Calculated properties

Task: estimate the optB88-vdW//rev-vdW-DF2 result for the fragmentation of adsorbed CH3N(CH3)CH2CHN(CH2)CH2 into CH2CHN(CH2)CH2 and N(CH3)2 adspecies on Si-terminated NiSi2(111) (remark: the same calculation in rev-vdW-DF2 missed its lab check).
Answer: energy barrier for the surface reaction from the adsorbed initial state 0.95 eV

Q: What does HSE06 give for Re(Si) in 4H-SiC (at the 2b Wyckoff position with 4 C nearest neighbours, average distance 1.89 Å)?
A: The lowest stable charge state q is -1 e.

Q: What does CCSD(T)//ωB97X-D3(BJ) give for the gas-phase dissociative ionization e⁻ + AlMe2Et → AlMe2⁺ + C2H5 + 2 e⁻ (remark: not checked against measurements)?
A: The thermochemical reaction threshold ΔE(0 K) is 9.47 eV.

Q: What does LAK on r²SCAN geometries give for an O atom (bonded to 1 In, 1 Ga and 2 Zn; 2.36 Å from the defect) at an O vacancy (charge 0; the missing O was bonded to 2 In and 2 Zn; nearest metals In at 1.3 Å, In at 1.8 Å, Zn at 2.3 Å, Zn at 2.7 Å and Ga at 3.5 Å) in amorphous In-Ga-Zn oxide (In:Ga:Zn = 2:1:1) (remark: such values missed their lab check; a learned potential made the glass; includes a lasting rearrangement of the glass)?
A: The ¹⁷O quadrupolar coupling constant C_Q is -3.15 MHz.

Task: estimate the non-spin-polarized r²SCAN+rVV10//rev-vdW-DF2 result for the reaction Mo(C6H6)* → Mo(cyclo[CCHCHCHCHCH])* + H* on β-Mo2N(001) (remark: the same calculation in rev-vdW-DF2 missed its lab check; these minima needn't be the lowest).
Answer: Ea,fwd (from the adjacent pre-TS minimum) 0.787 eV and reverse barrier from the local minimum just after the transition state 0.721 eV

Q: What does r²SCAN+rVV10 give for Y,Ta-codoped polar orthorhombic Hf0.5Zr0.5O2 (Pca2₁) with 6.25% Y and 6.25% Ta on the cation sites (fully relaxed, one Hf14Zr14Y2Ta2O64 SQS, uniform switching through the tetragonal P4_2/nmc structure) (remark: this method missed its lab check; real films switch at far lower fields)?
A: The intrinsic coercive field from the maximum slope of the switching path, forward is 13.7 MV/cm and the backward intrinsic coercive field (maximum-slope estimate from the switching path) is 12.3 MV/cm.

Task: estimate the PBE0-D3(BJ)/SMD//B3LYP-D4 result for the scission of the Si–Si bond in the Si native oxide model cluster SiH(OSiH3)(SiH3)-SiH3 by aqueous HF2⁻ (3 added explicit waters, c(etchant) = 1 mol/L, along the associative path) (remark: this method missed its lab check; no saddle was found, so a constrained structure stands in for it).
Answer: Gibbs free energy of the first transition state (Si-F bond formation) relative to the separated reactants at 25 °C 85.9 kJ/mol

Task: estimate the PBEsol result for Cu_4 on clean Ti-terminated TiN(111) (minimum-energy configuration found, non-reacted with the surface) (remark: the same calculation in r2SCAN+rVV10 missed its lab check; the program warned about an electronic state; the slab's magnetism may be an artefact).
Answer: −E_form per atom of the adsorbed cluster, relative to isolated adatoms (positive = stable) 0.23 eV and dissociation energy for loss of one atom as an isolated adatom 0.33 eV

Q: What does transition-state theory on rev-vdW-DF2//r²SCAN+rVV10 give for the reaction HfI4 → HfI3* + I* at a full inhibitor layer of butanal (bound by butanal → C4H7O* + ½ H2; 3.8 per nm²), less one molecule per cell, on bare Ru(0001) (1.57 nm² cell, gas at 10 Pa) (remark: not checked against measurements; from a constrained structure, not a true saddle; the inhibitors move aside, over an unknown barrier; with estimated vibrations)?
A: The log10(k_rev/s⁻¹) at 250 °C is 9.9 and the log10 of the reaction probability per surface collision at 250 °C is 0.0.

Q: What does a collision-limit estimate on ωB97M-V//PBE0-D3(BJ) give for the gas-phase reaction AlBr3(NH3) → AlBr3 + NH3 (remark: not checked against measurements)?
A: The log10 of an upper bound on the high-pressure rate constant in s⁻¹ at 200 °C is 0.7, the log10 of an upper bound on the high-pressure rate constant in s⁻¹ at 300 °C is 3.6 and the log10 of an upper bound on the high-pressure rate constant in s⁻¹ at 400 °C is 5.6.

Q: What does ωB97M-V/SMD//B3LYP-D4 give for the first intermediate of Si-N bond cleavage by NH3 in the silicon nitride cluster model Si(NH2)3-NHSiH3 in water (3 further explicit waters, etchant at 1 mol/L, associative path; at this point: adduct)?
A: The WBI(Si–N_leaving) is 0.74, the net atomic charge of the silicon centre from intrinsic atomic orbitals is 1.68 e and the leaving-nitrogen IAO charge is -1.17 e.

Task: estimate the transition-state theory on rev-vdW-DF2//r²SCAN+rVV10 result for the reaction AsH3(g) + Cl* → AsH2* + HCl(g) (exchange with a surface group; the two bonds swap partners) at a surface Ge atom on chlorine-terminated Ge(111) surface (surface cell area 1.25 nm²) (remark: not checked against measurements).
Answer: log10 of the reaction rate per free site in s⁻¹ from the gas at 1 Torr and 300 °C -10.7, log10 of the reaction rate per free site in s⁻¹ from the gas at 1 Torr and 400 °C -8.9 and log10 of the reaction rate per free site in s⁻¹ from the gas at 1 Torr and 500 °C -7.4

Task: estimate the HSE06 ΔSCF on r²SCAN geometries result for Y(Zr) in monoclinic ZrO2 (charge -1, atom: Zr with 7 O at 2.00 to 2.28 Å, 4.0 Å from the defect) (remark: such values missed their lab check, which had only other elements).
Answer: Zr 3d BE shift vs. pristine crystal -0.28 eV

Q: What does r²SCAN-D4//ωB97X-D3(BJ) give for the gas-phase ion-pair formation e⁻ + MoO2Cl(NMe2) → MoO2Cl⁻ + NMe2⁺ + e⁻ (remark: not checked against measurements; a ground state's spin is unsure; the ion is taken intact, though it has a lower isomer)?
A: The thermochemical reaction threshold ΔE(0 K) is 9.91 eV.

Q: What does harmonic transition-state theory on rev-vdW-DF2 give for Rh(CH2CHCH2)(CO)2* → Rh(CO)2* + CH2CHCH2* on Al/Rh-terminated RhAl(110) (remark: this method missed its lab check on barriers)?
A: The log10(k1/s⁻¹), forward step, T = 200 °C is 8.6, the log10(k1/s⁻¹), forward step, T = 300 °C is 9.4, the log10(k1/s⁻¹), forward step, T = 400 °C is 10.1, the log10 of the reverse rate coefficient in s⁻¹ per surface site at 300 °C, for unit coverages of the reacting species is 6.2 and the log10 of the reactive sticking probability at 300 °C is 0.0.

Q: What does rev-vdW-DF2 give for the band of the S-H stretch of SH2 bonded to Zn (the 2nd highest in wavenumber of 6 such; 3 modes per cell) on mixed adlayer of H2S, SH and H on sphalerite-structure ZnS(110), formed by adsorbing one molecule per top-layer Zn and dissociating a third of the molecules (1.2 nm² supercell) (remark: not checked against measurements)?
A: The infrared intensity I⊥ (per cell, field perpendicular to the surface plane) is 18 km/mol.

Q: What does LAK on r²SCAN geometries give for an O atom (bonded to 4 In at 2.13 to 2.35 Å) (the lower in coupling of 2 such) in amorphous In2O3 (defect-free, quenched sample 1) (remark: such values missed their lab check; a learned potential made the glass)?
A: The ¹⁷O quadrupolar coupling constant C_Q is -2.04 MHz.

Q: What does r²SCAN ΔSCF on r²SCAN+rVV10 geometries give for a surface Si atom (bonded to 2 H and 2 Si; 0.1 Å above the adsorbate-free surface's top heavy atom) beside reacted F2 (split into 2 × F (on Si)) on (2×1)-reconstructed Si(100) surface with each dimer atom capped by one H (areal coverage of 0.85 per square nanometer) (remark: other products may be lower)?
A: The EB(Si 2p3/2) (adsorbate-free surface E_vac = 0, calibrated to one experimental line) is 104.21 eV, the ΔBE(Si 2p3/2) vs. the substrate peak is 0.36 eV, the Si 2p3/2 BE shift from the substrate line (initial-state part only) is -0.19 eV and the final-state contribution to the Si 2p3/2 core-level shift relative to the substrate peak is 0.55 eV.

Q: What does ωB97M-V/SMD//B3LYP-D4 give for Si(NH2)3-NHSi(NH2)3 dissolved in water (before the bond indicated by the dash is attacked)?
A: The WBI(Si–N_leaving) is 0.76, the net atomic charge of the silicon centre from intrinsic atomic orbitals is 1.73 e, the leaving-nitrogen IAO charge is -1.21 e, the HOMO level is -8.994 eV and the energy of the lowest unoccupied molecular orbital (which may be diffuse) is 0.730 eV.

Q: What does r²SCAN+rVV10 give for HCOOH over W(110) half covered by a (2×1) O adlayer in threefold hollows (coverage 0.88 per nm², reacted: split into CH2O (on W) and O (on W), 1 C-O bond opened) (remark: not checked against measurements; other products may be lower)?
A: The E_ads for reactive adsorption from the gas phase (negative if exothermic) is -2.22 eV.

Task: estimate the transition-state theory on optB88-vdW//r²SCAN+rVV10 result for the reaction Ru(tmm)(CO)3 → Ru(tmm)(CO)2* + CO (Ru(tmm)(CO)3 = tricarbonyl(trimethylenemethane)ruthenium) at a full inhibitor layer of benzoic acid (bound by PhCOOH + NH2* → C7H5O2* + NH3; 4.3 per nm²) on amorphous Si3N4 surface with 4.3 NH2 nm⁻² and 4.3 NH nm⁻² (surface cell area 1.16 nm², p = 10 Pa) (remark: not checked against measurements; from a constrained structure, not a true saddle; its edge-sharing tetrahedra may be unusually reactive; one patch of a glass that a learned potential made; the final products' energy is unknown; the slab has a lower form; with estimated vibrations).
Answer: common logarithm of the net per-site reaction rate in s⁻¹ at 150 °C, competition from other reactions ignored -55.2, common logarithm of the net per-site reaction rate in s⁻¹ at 250 °C, competition from other reactions ignored -44.7 and common logarithm of the net per-site reaction rate in s⁻¹ at 350 °C, competition from other reactions ignored -37.5

Q: What does HSE06 on r²SCAN geometries give for the O atom (of those within 4 Å) whose 1s level changes most at an O vacancy (charge +2) in amorphous In-Ga oxide (In:Ga = 3:1) (remark: such values missed their lab check; a learned potential made the glass; some sites include a lasting rearrangement of the glass)?
A: The ¹⁷O C_Q magnitude (mean of 16 sites) is 3.86 MHz, the minimum magnitude of the ¹⁷O quadrupolar coupling constant C_Q over 16 sites is 1.97 MHz, the ¹⁷O C_Q magnitude (max of 16 sites) is 6.25 MHz, the 1σ scatter of absolute ¹⁷O C_Q values over 16 sites is 1.44 MHz, the ¹⁷O NMR quadrupolar coupling magnitude abs(C_Q), averaged over the 5 sites with 2 O–In and 1 O–Ga bonds each is 5.01 MHz and the ¹⁷O NMR quadrupolar coupling magnitude abs(C_Q), averaged over the 4 sites with 3 O–In and 1 O–Ga bonds each is 2.46 MHz.

Q: What does B2GP-PLYP-D3(BJ)//ωB97X-D3(BJ) give for gaseous Ru(acac)2 (name: bis(acetylacetonato)ruthenium) (remark: not checked against measurements)?
A: The vertical IP is 6.71 eV, the IE_ad is 6.43 eV, the adiabatic electron affinity (EA_a) is 1.32 eV and the anion vertical detachment energy is 1.33 eV.

Q: What does HSE06 give for Sb(Ga) in wurtzite GaN [P63mc, #186] (spin-polarized, total moment 1 μB at charge state +1 and 0 μB at charge state 0) (remark: one vibration describes it poorly; such barriers missed their lab check, and real ones can be far lower)?
A: The electron capture barrier Eb (classical, CCD, initial charge state q = +1) is 0.04 eV.

Q: What does r²SCAN+rVV10 give for monoclinic (P21/c) ZrO2 with La on 3.12% of the cation sites and F on 1.56% of the anion sites (stress-free, one quasi-random Zr31LaO63F cell) (remark: not checked against measurements)?
A: The relative energy with respect to the ferroelectric Pca2_1 phase is -26.2 meV per formula unit.

Q: What does rev-vdW-DF2 give for adsorbed Ir(cyclo-CCHCHCHCH) on the (211) facet of iridium?
A: The d_min(Ir_ads-Ir_surf) is 2.57 angstrom, the nearest-neighbour C_ads–Ir_surf distance is 2.13 angstrom, the intramolecular Ir–C bond length of the adsorbed species is 2.14 angstrom and the max. C-C bond length (adsorbate) is 1.51 angstrom.

Q: What does r²SCAN+rVV10 give for one Ru atom on free-standing single-layer h-BN with one missing B atom, under 6% biaxial tensile strain (transition state for permeation through the layer)?
A: The out-of-plane distance from the center plane of the sheet is 0.00 angstrom, the Bader partial charge of ruthenium is 1.02 e, the local magnetic moment on the Ru atom from Hirshfeld partitioning is 0.78 μB, the total spin moment of the cell is 1 μB, the shortest ruthenium–nitrogen distance is 1.83 angstrom and the energy cost of deforming the sheet is 0.37 eV.

Task: estimate the r2SCAN result for Al2CuMg [Cmcm, #63] (at the r2SCAN equilibrium geometry, lattice constants ordered a < c < b).
Answer: areal ballistic conductance for transport normal to the (001) plane 0.672 ×10¹⁵ S/m², areal ballistic conductance for transport normal to the (100) plane 0.620 ×10¹⁵ S/m², areal ballistic conductance for transport normal to the (010) plane 0.489 ×10¹⁵ S/m², areal ballistic conductance for transport normal to the (110) plane 0.616 ×10¹⁵ S/m², areal ballistic conductance for transport normal to the (101) plane 0.669 ×10¹⁵ S/m² and areal ballistic conductance for transport normal to the (011) plane 0.643 ×10¹⁵ S/m²

Q: What does ωB97M-V//PBE0-D3(BJ) give for the gas-phase reaction SeEt2 + NH3 → SeEt(NH2) + C2H6 (remark: not checked against measurements)?
A: The reaction enthalpy at 298 K is 38.0 kJ/mol, the ΔrG (298 K, 1 bar) is 35 kJ/mol, the ΔrG (500 K, 1 bar) is 32 kJ/mol and the ΔrG (700 K, 1 bar) is 30 kJ/mol.

Task: estimate the HSE06 on r²SCAN+rVV10 geometries result for rutile TiO2 with 1 S for O in 8 formula units (stress-free, space group Cm) (remark: not checked against measurements).
Answer: calculated Eg 2.69 eV

Task: estimate the r2SCAN result for He(i) in TaN [P-6m2, #187] (lowest-energy site, He coordinated by 3 N and 6 Ta) (remark: rough, from a coarse k-mesh).
Answer: relaxation volume 4.5 Å³

Q: What does harmonic transition-state theory on rev-vdW-DF2 give for CH2C(O)CHC(C)O* dissociation to CH2C(O)CC(C)O* + H* at the (321) surface of molybdenum (remark: this method missed its lab check on barriers)?
A: The log10(k1/s⁻¹), forward step, T = 200 °C is 3.6, the log10(k1/s⁻¹), forward step, T = 300 °C is 5.3, the log10(k1/s⁻¹), forward step, T = 400 °C is 6.5 and the log10 of the reverse rate coefficient in s⁻¹ per surface site at 300 °C, for unit coverages of the reacting species is 3.6.